Computed values

Formula & Space group & Case & Theory & Remark & Result \\
\hline
ErSeI & Pmmn & (001) plane strained biaxially by +0.5% & HSE06+D3(BJ) & not the ground state; doubtful & calculated band gap 2.87 eV \\
Y4SeS2 & R-3m & - & vdW-DF3-opt1 & - & density of states within about 0.2 eV of the Fermi level 0.537 states/eV per atom \\
Co-Pt-Ni compound Co2Pt2Ni3 & R-3m & -3.6% axial strain in the [1-100] direction & GGA-PBEsol & - & lattice constant a 2.544 Å; lattice constant c 43.48 Å; density 13.63 g/cm³; mean distance to the nearest neighbour 2.466 Å; shortest distance from Pt to its first shell of neighbours 2.544 Å; longest distance from Pt to its first shell of neighbours 2.648 Å \\
IrCo4 & C2/m & - & GGA-PBEsol & - & lattice constant a 8.321 Å; lattice constant b 2.553 Å; lattice constant c 6.124 Å; density 12.71 g/cm³; mean distance to the nearest neighbour 2.440 Å; β of the conventional cell 120.7 ° \\